Computed values

bixbyite indium oxide [Ia$\bar{3}$, no. 206], Ni incorporated on the In sublattice, charge -1, spin 1, on the In site with 6 O at a mean 2.18 Å, about S6 symmetry, nucleus: In with 6 O at 2.11 to 2.25 Å, 3.81 Å from the atom with the most spin, mean of 6 alike by DD-PBE0 on HSE06 geometries (remark: the isotropic part lacks core polarization) => isotropic ¹¹⁵In hyperfine coupling a 5.65 MHz, axial ¹¹⁵In hyperfine coupling b (A∥ = a + 2b) 0.61 MHz
InGaZnO$_{4}$ (IGZO) [P2/m, no. 10], defect pair of a Zn-site vacancy and an O-site vacancy, Ga and Zn ordered in rows, charge +1, spin 1/2, on the O site with 2 Ga and 2 Zn at a mean 1.99 Å, about C1 symmetry, nucleus: In with 6 O at 2.13 to 2.21 Å, 2.21 Å from the atom with the most spin by PBEsol on HSE06 geometries (remark: the isotropic part lacks core polarization) => isotropic ¹¹⁵In hyperfine coupling a -105 MHz, axial ¹¹⁵In hyperfine coupling b (A∥ = a + 2b) -0.94 MHz